{"formula": "[Ce(P₂O₇)(H₂O)₆]⁻ in aqueous solution", "case": "square antiprismatic, doublet, ligand bound by 2 phosphoryl O; ligand, in any protonation state: pyrophosphate", "xc": "B3LYP-D4/C-PCM with 12 explicit outer waters", "mean bond length from Ce to the ligand's phosphoryl O [Å]": 2.438, "mean bond length from Ce to water [Å]": 2.613, "number of hydrogen bonds donated to the outer waters": 9, "number of hydrogen bonds accepted from the outer waters": 9}